First-principles data

## amorphous InGaZnO$_{4}$ quenched at 270 K/ps, O atom (bonded to 2 In, 1 Ga and 1 Zn; 2.80 Å from the defect) at an O vacancy holding one H (charge -1; as H on metal; the missing O was bonded to 2 In and 2 Zn; nearest metals Zn at 1.9 Å, In at 2.0 Å, In at 2.5 Å, Zn at 2.8 Å and In at 3.5 Å)
LAK on r²SCAN geometries results
remark: such values missed their lab check; a learned potential made the glass; metals trap two of the electrons, and in HSE06 such forms are almost never as stable as charge +1; includes a lasting rearrangement of the glass; the sign means little, as η is near 1
C_Q(¹⁷O): 2.38 MHz